Ba₈CaTe₃O₁₈ (C2/c) / DFT-r2SCAN / density 6.28 g/cm³ / energy above competing phases 8 meV/atom / cohesive energy 5.08 eV/atom
AlTi₂N₃ (I4/mmm) / DFT-r2SCAN / density 4.99 g/cm³ / energy above competing phases 136 meV/atom / cohesive energy 6.26 eV/atom / states at Fermi level 0.27 per eV per atom